Cu<sub>2</sub>InGaS<sub>4</sub> (I-4) was studied in MACE-MPA-0+D3(BJ) (machine-learned potential), where its average volume per atom equals 19.7 Å³/atom.